Computed values

Li2CN2 (I4/mmm), +1.5% biaxial strain in the (001) plane by GGA-PBEsol → directionally averaged hole effective mass (harmonic mean) 1.121 m_e, modulus of rigidity (Hill average) 15.20 GPa, polycrystalline Young's modulus (Hill) 41.26 GPa, elastic stiffness c11 60.79 GPa, elastic stiffness c12 28.21 GPa
hexagonal CdS, under 2 GPa by GGA-PBEsol → directionally averaged hole effective mass (harmonic mean) 0.323 m_e [expt.: CdS (P63mc) at ambient pressure: hole mass = 0.8 m_e (density-of-states)]
B2 BrCs, under 2 GPa by GGA-PBE → directionally averaged hole effective mass (harmonic mean) 0.925 m_e
ZnSiN2 (R-3m) by DFT-LDA → directionally averaged hole effective mass (harmonic mean) 0.672 m_e
AlAs2B (P-4m2), +2% biaxial strain in (001), no Poisson relaxation by GGA-PBEsol → directionally averaged hole effective mass (harmonic mean) 0.206 m_e, strain energy 9.005 meV/atom, direction-averaged in-plane stress σ_ip (positive for tension) 3.905 GPa
Al4AsP3 (R3m) by GGA-PBEsol → directionally averaged hole effective mass (harmonic mean) 0.334 m_e, modulus of rigidity (Hill average) 44.12 GPa, polycrystalline Young's modulus (Hill) 112.4 GPa, elastic stiffness c11 150.6 GPa, elastic stiffness c12 53.86 GPa
w-AsB by GGA-PBE → directionally averaged hole effective mass (harmonic mean) 0.295 m_e, modulus of rigidity (Hill average) 126.6 GPa, polycrystalline Young's modulus (Hill) 288.0 GPa, elastic stiffness c11 317.9 GPa, elastic stiffness c12 52.21 GPa [expt.: AsB (cubic, F-43m): Young's modulus = 388 GPa (single crystal); AsB (zincblende, F-43m): shear modulus = 128 GPa (single crystal, averaged)]
CuAu-ordered GaInP2, biaxial ε_∥ = +2%, (001) plane by GGA-PBE → directionally averaged hole effective mass (harmonic mean) 0.172 m_e
InKTe2 (I4/mcm) by DFT-LDA → directionally averaged hole effective mass (harmonic mean) 0.571 m_e
fluorite CdF2, biaxial ε_∥ = +0.8%, (001) plane by GGA-PBEsol (remark: doubtful) → directionally averaged hole effective mass (harmonic mean) 2.750 m_e
periclase (MgO), biaxial ε_∥ = -3.6%, (111) plane by GGA-PBE → directionally averaged hole effective mass (harmonic mean) 0.867 m_e, strain energy 32.74 meV/atom, direction-averaged in-plane stress σ_ip (positive for tension) -15.89 GPa
CNNaO (R3m), +2% biaxial strain in (0001), no Poisson relaxation by GGA-PBE → directionally averaged hole effective mass (harmonic mean) 2.518 m_e
cubic Li3Sb, uniaxial strain ε = +1.6% along [110] by GLLB-SC → directionally averaged hole effective mass (harmonic mean) 0.314 m_e
InN2Sc (R-3m) by r²SCAN+rVV10 → directionally averaged hole effective mass (harmonic mean) 0.421 m_e
delafossite CuGaO2, uniaxial strain ε = +3.6% along [0001] by DFT-LDA (remark: doubtful) → directionally averaged hole effective mass (harmonic mean) 0.968 m_e
C2SiZr (R3m) by DFT-LDA → directionally averaged hole effective mass (harmonic mean) 0.777 m_e